Si0.5Ge0.5(100), with OH on each dimer's Si and H on its Ge, on alternate sides of the row, F atom (bonded to Si of the surface) of reacted NF3 (split into F2N (on Ge) and F (on Si)), coverage 0.82 per nm² / r2SCAN+rVV10 (remark: one random arrangement of the alloy; other products may be lower) / F–Si(surf) bond length 1.61 Å / vertical distance above the highest heavy atom of the adsorbate-free surface -0.7 Å